DFT results

C2H4 adsorbed on Si(100)-(2×1) with one OH and one H per dimer, all OH on the same side of the row, coverage 0.85 per nm², reacted: 2 of its C on 1 Si, inserted into a surface bond, and in the surface 1 Si-Si bond opened; r²SCAN+rVV10 (remark: not checked against measurements; other products may be lower); reactive adsorption energy from the gas (negative if exothermic) -1.37 eV
amorphous Ga-Zn oxide (Ga:Zn = 5:1), O atom (bonded to 3 Ga; 3.29 Å from the defect) at an O vacancy holding one H (charge -1; as H on metal; the missing O was bonded to 2 Ga and 1 Zn; nearest metals Ga at 1.2 Å, Ga at 1.8 Å, Zn at 2.5 Å, Ga at 3.3 Å and Ga at 3.3 Å); r2SCAN meta-GGA (remark: such values missed their lab check; a learned potential made the glass; metals trap two of the electrons, and in HSE06 such forms are almost never as stable as charge +1); ¹⁷O quadrupolar coupling constant C_Q 4.96 MHz; EFG tensor asymmetry 0.48
melt-quenched amorphous InGaZnO4 (quench rate 3 K/ps), In atom (bonded to 6 O; 2.85 Å from the defect) at interstitial H (charge +1; as a hydroxyl; nearest metals Ga at 2.3 Å, In at 2.5 Å, In at 2.8 Å, In at 3.1 Å and Zn at 3.2 Å); LAK on r²SCAN geometries (remark: such values missed their lab check, which had only other elements; a learned potential made the glass); ¹¹⁵In quadrupolar coupling constant C_Q 183 MHz
interstitial H in amorphous In-Ga-Zn oxide (In:Ga:Zn = 2:1:1), charge -1, with H bonded to Zn at 1.68 Å, Zn at 1.69 Å, and 2.56 Å from the nearest O; r2SCAN meta-GGA (remark: a learned potential made the glass; this method's wavenumbers just missed their lab check); frequency of the highest harmonic H mode 1672 1/cm; QTAIM charge of H -0.46 e
monoclinic (P21/c) Hf0.5Zr0.5O2 with P on 12.5% of the cation sites and compensating vacancies on 3.12% of the cation sites, stress-free, one quasi-random Zr14Hf13P4O64 cell; DFT-LDA; direction-averaged clamped-strain static permittivity 19.2; lowest principal low-frequency permittivity at constant strain, electronic plus ionic 16.4; middle eigenvalue of the static dielectric tensor at fixed strain 19.2; largest principal static dielectric constant at fixed strain 22.1
3C-SiC in F-43m, No. 216, Pt substituting for Si, charge +2, no free-carrier scattering, 1e20 defects/cm³; r²SCAN + T-matrix and Boltzmann transport (remark: this method missed its lab check on dopants that give free carriers; the defect's scattering is probably a little low); phonon thermal conductivity at 300 K with defect-induced force-constant changes but no mass difference 341 W/m·K
a-HfO2, reaction Hf-O + H2 → Hf-H + H-O of one molecule with one Hf-O bond, at one 2.35 Å bond picked for a low transition state, with the attacked Hf bonded to 6 O, and the leaving O to 3 Hf at angles of 101° and 139° to the bond; r²SCAN on r²SCAN+rVV10 geometries (remark: not checked against measurements; a learned potential made the glass; the search is unsure in glasses with a metal); energy of the unreacted molecule adjacent to the bond vs. the isolated molecule and guest-free glass 0.58 eV
*NH3 + *F → *NH2 + *HF on Mo(110); rev-vdW-DF2 (remark: not checked against measurements); ΔE of reaction with adsorbates at infinite separation 0.85 eV
one Ru atom on free-standing monolayer graphene with a single C vacancy at 2% biaxial stretching; HSE06+rVV10 on r²SCAN+rVV10 geometries (remark: the same calculation in r2SCAN+rVV10 missed its lab check); binding energy at the global-minimum site with respect to the free atom, positive if bound 8.90 eV; transition-state energy relative to the isolated atom, for passage through the sheet -5.81 eV; lowest-energy-site energy with respect to an adatom on the pristine monolayer -7.29 eV; energy of the penetration transition state referenced to the adatom on the pristine sheet -4.20 eV
zinc- and hafnium-codoped wurtzite Al0.67Sc0.33N, with 8.33% and 8.33% of cation sites occupied, respectively, stress-free, one quasi-random Al24Sc16Hf4Zn4N48 cell; r²SCAN+rVV10; vL along c at constant D 7.32 km/s
CHC on Ir(111) with 3.9 preadsorbed I atoms per nm², 1.03 nm² cell; r²SCAN+rVV10//rev-vdW-DF2 (remark: the same calculation in rev-vdW-DF2 missed its lab check on clean surfaces); E_form using CH4 gas and H2 gas as references 3.27 eV; ΔΔE_ads vs. clean surface (positive = weaker binding) 0.66 eV
parallel bilayer of HfS2 on H-MoTe2 sliding from AbA BcA to AbA CaB stacking, sites lettered from the bottom, anions in capitals, strained to a common lattice; rev-vdW-DF2 (remark: not checked against measurements; rough, as the gap is nearly or fully closed; sensitive to the choice of valence shells); interlayer binding energy (in AbA BcA stacking) 21.87 meV/Å²; sliding barrier (out of AbA BcA stacking) 34.65 meV per unit cell; sliding barrier per area (out of AbA BcA stacking) 3.144 meV/Å²; sliding energy barrier from AbA CaB stacking 2.23 meV per unit cell; peak interlayer shear stress (out of AbA BcA stacking) 563 MPa
gas-phase reaction SnH2Br2 → SnHBr2 + H; a collision-limit estimate on ωB97M-V//PBE0-D3(BJ) (remark: not checked against measurements); upper bound on log10(k∞/s⁻¹) at 200 °C -15.5; upper bound on log10(k∞/s⁻¹) at 300 °C -9.9; upper bound on log10(k∞/s⁻¹) at 400 °C -5.9
free pair of neutral hafnium and iridium atoms, lowest electronic state found, relative to the separate atoms; scalar-relativistic ωB97M-V (remark: not checked against measurements; lacks spin-orbit coupling, which matters here); interatomic potential at 1.1 Å 162.4 eV; interatomic potential at 1.2 Å 96.90 eV; interatomic potential at 1.3 Å 56.75 eV; interatomic potential at 1.4 Å 31.99 eV; interatomic potential at 1.5 Å 16.69 eV; interatomic potential at 1.6 Å 7.301 eV
reaction SiH2I2* → SiH2I* + I* on Si-terminated PtSi(011) (axes b < a < c) precovered with 6.3 Cl per nm², 1.58 nm² cell; rev-vdW-DF2 (remark: this method missed its lab check on clean surfaces' barriers; the barrier may be too high, as the path starts above the reactants' lowest state; the layer rearranges into a higher form than its reference, and a lower one may exist); apparent activation barrier, referenced to the gas-phase reactant 1.09 eV
wurtzite GaN with La on 16.7% of the cation sites, (0001) film at -3% biaxial strain, one quasi-random Ga40La8N48 cell, uniform polarization reversal through the layered hexagonal structure; HSE06 on r²SCAN+rVV10 geometries (remark: not checked against measurements); switching barrier Eb 447.1 meV per formula unit
polar orthorhombic ZrO2 (space group Pca2_1) with 6.25% of the cations replaced by Y and 6.25% by Nb, stress-free, one quasi-random Zr28Y2Nb2O64 cell, single domain, axis 1 the long one and 3 along the polarization as counted from fluorite; HSE06 hybrid DFT (remark: not checked against measurements); stress-form piezoelectric constant (e33) -1.50 C m⁻²; stress-form piezoelectric constant (e31) -2.31 C m⁻²; stress-form piezoelectric constant (e32) -1.90 C m⁻²; stress-form piezoelectric constant (e15) -0.36 C m⁻²; stress-form piezoelectric constant (e24) 0.70 C m⁻²
splitting of chemisorbed SiHBr2 into adsorbed SiHBr and a bromine adatom on Si-terminated C54-type TiSi2(111); RPBE//rev-vdW-DF2 (remark: the saddle has no imaginary mode on a rigid slab); forward activation barrier from the adsorbed reactant 0.03 eV
rutile SnO2, Y substituting for Sn; r²SCAN with HSE06 band edges + a polaron self-interaction correction (remark: such peaks were too low in GaN; this method missed its lab check on levels); peak emission energy Eem for electron capture at charge 0 (if radiative) 0.92 eV
H_i in a-Ga-Zn-O (Ga:Zn = 1:2), 156-atom sample no. 4; HSE06 hybrid DFT (remark: a learned potential made the glass; the activation energy is too high, to judge by measurements); migration energy for long-range transport measured from the global-minimum site, charge state +1 1.44 eV
single Ru adatom on Ru(0001) with a 3:1 Ru:Si mixed surface layer; GGA-PBEsol (remark: not checked against measurements; the added element's arrangement is assumed); lowest-barrier direction's hop activation energy 1.015 eV; exchange diffusion barrier with a surface atom 1.072 eV
addition channel of the gas-phase RuO4 + CH3OH reaction leading to RuO3(CH3O)(OH); ωB97M-V//ωB97X-D3(BJ) (remark: not checked against measurements); enthalpy of the singlet transition state relative to the separated reactants at 298 K 116.1 kJ/mol
an extra Ru atom in amorphous TiO2, charge +4, mean over cells; r²SCAN+rVV10 on r²SCAN geometries (remark: not checked against measurements; a learned potential made the glass; a lower path may be missing); Em (10 Å, from lowest-energy site) 3.34 eV
Co at the Σ5 (210)[001] symmetric tilt grain boundary of Cu (fcc), substituting for Cu, 1.17 solute atoms per nm²; LDA + Landauer transport (remark: the same calculation in r2SCAN missed its lab check on pure metals' clean boundaries; the solute hardly binds there; the solute's site lies off the boundary plane; the functionals differ widely on the added resistance; what a magnetic solute adds depends strongly on the functional; may not be converged); spin-up RA product 0.306 fΩ m²; spin-down channel area-specific resistance 0.744 fΩ m²
free pair of neutral selenium and ruthenium atoms, lowest electronic state found, head-on collision, by centre-of-mass energy; scalar-relativistic PBE0 (remark: not checked against measurements); r_min(E = 1 eV) 1.750 Å; r_min(E = 3 eV) 1.686 Å; r_min(E = 10 eV) 1.544 Å; r_min(E = 30 eV) 1.354 Å; r_min(E = 100 eV) 1.113 Å; r_min(E = 300 eV) 0.878 Å
cuprite Cu2O, C substituting for O; r²SCAN with HSE06 band edges (remark: spin-orbit coupling matters here, and is left out; the carriers probably lie mostly on the host's atoms); (-/0) thermodynamic transition level above the valence band edge 1.27 eV; (-/0) thermodynamic transition level below the conduction band edge 0.77 eV
the gas-phase silylation MoCl4 + SiH2Cl2 → Mo(SiHCl2)Cl3 + HCl; PBE0-D3(BJ)//ωB97X-D3(BJ) (remark: not checked against measurements); enthalpy change of the reaction at 298 K 67.3 kJ/mol
am-SiO2 with a surface OH concentration of 4.1 per nm², Si atom (in Cl2HOSi; bonded to O and 2 Cl, and to O of the surface) of the adsorbed product of the step O-SiCl3* + H2O → O-SiCl2(OH)* + HCl (earlier: SiCl4 binds at O-H and loses Cl as HCl), coverage 0.69 per nm²; r²SCAN on r²SCAN+rVV10 geometries (remark: one small patch, and a learned potential made the glass; the surface is metastable, as it has a lower form; the product may have lower forms); ground-state partial charge on Si from Bader analysis 3.08 e; Bader charge on Si in the core-hole state, including the charge of the hole 2.95 e; adsorbate Bader electron gain in the core-hole state (overstates charge transfer) 0.23
Al2Cu in I4/mcm, No. 140, pair of hydrogen and nitrogen interstitials, θ phase structure, 96-site supercell; PBEsol on rescaled r²SCAN geometries (remark: not checked against measurements); binding energy of the lowest-energy configuration found (positive = attractive) 0.098 eV
In-doped Si3Ge (P-4m2, 1.56% of Ge sites substituted, 1.9×10²⁰ cm⁻³), ordered alloy, periodic array of neutral dopants, at the undoped r2SCAN lattice, no spin-orbit coupling; TASK on r²SCAN geometries (remark: not checked against measurements); free-hole-to-acceptor ratio p/NA 1
BH3 on clean anatase TiO2(101), coverage 0.86 per nm², intact; rev-vdW-DF2//r²SCAN+rVV10 (remark: not checked against measurements); adsorption energy using one-half the total energy of free B2H6 as the zero -0.43 eV
β-phase Si3N4(0001) at coverages of 6.0 NH2 nm⁻² and 6.0 NH nm⁻², reaction N-H* + SiH2Cl2 → N-SiHCl2* + H2 (first ligand exchange), 1.50 nm² cell; transition-state theory on HSE06-D3(BJ)//r²SCAN+rVV10 with a CCSD(T) cluster correction (remark: r2SCAN+rVV10 missed its lab check on barriers; other bonds change too); log10 of the barrier-crossing rate in s⁻¹ per vacant site from the gas phase at 100 °C and 1 Torr -9.8; log10 of the barrier-crossing rate in s⁻¹ per vacant site from the gas phase at 200 °C and 1 Torr -7.7; log10 of the barrier-crossing rate in s⁻¹ per vacant site from the gas phase at 300 °C and 1 Torr -6.2; log10 of the barrier-crossing rate in s⁻¹ per vacant site from the gas phase at 400 °C and 1 Torr -5.2; log10(k/s⁻¹) from the adsorbed state at 100 °C -5.6; log10(k/s⁻¹) from the adsorbed state at 200 °C -2.0